Simulation summary

Crystal & System & Functional & Remark & Result \\
\hline
amorphous SiO2 with 4.1 OH per nm², carrying the product of O-H* + Ru(EtCp)(NC4H4) → O-Ru(EtCp)* + pyrrole & reaction Ru(EtCp)* + H2 → RuH(EtCp)* + H* (with that H on an atom that held the fragment), 1.45 nm² cell & r2SCAN+rVV10 & not checked against measurements; one patch of a glass that a learned potential made; the precursor's own reaction is doubtful; the slab has a lower form & final-state energy with products adsorbed, relative to reactants at infinite separation 0.47 eV \\
bare TiN(100) surface & reaction [C6H6N]* + Mo(PhEt)2 → [C6H6N]Mo(PhEt)* + PhEt (Mo(PhEt)2 = bis(ethylbenzene)molybdenum) at a full inhibitor layer of aniline (bound by aniline → C6H6N* + ½ H2; 4.5 per nm²), less one molecule per cell,, 1.78 nm² periodic slab, gas held at 10 Pa & transition-state theory on r2SCAN+rVV10 & not checked against measurements; a higher saddle may lie on the way; a structure isn't fully relaxed; no saddle was found; the products lie above the transition state; with estimated vibrations & lg(r$_{net}$ / s⁻¹) per site, competing pathways excluded, T = 150 °C -10.4; lg(r$_{net}$ / s⁻¹) per site, competing pathways excluded, T = 350 °C -6.1 \\
amorphous HfO$_2$ with 6.7 OH per 100 Å² of surface & tetrakis(dimethylamido)hafnium adsorbed on a full inhibitor layer of FC6H4NH2 (bound by FC6H4NH2 + OH* → C6H5NF* + H2O; 3.3 per nm²), 1.19 nm² periodic slab, gas held at 10 Pa & transition-state theory on optB88-vdW//r2SCAN+rVV10 & not checked against measurements; one patch of a glass that a learned potential made; with estimated vibrations & log10(θ) at adsorption-desorption equilibrium for the intact molecule, 250 °C, reactions ignored -5.2 \\
bare (110) face of tungsten & reaction HfCp2Me2 → Hf(C5H5)2Me* + Me* (HfCp2Me2 = bis(cyclopentadienyl)dimethylhafnium) at a full inhibitor layer of butanethiol (bound by BuSH → C4H9S* + ½ H2; 6.1 per nm²), 1.48 nm² surface unit cell & optB88-vdW//r2SCAN+rVV10 & not checked against measurements; a surface atom is drawn up, over an unknown barrier; from a constrained structure, not a true saddle & TS energy relative to separated reactants 7.84 eV; E$_a$ from the adsorbed state 8.43 eV \\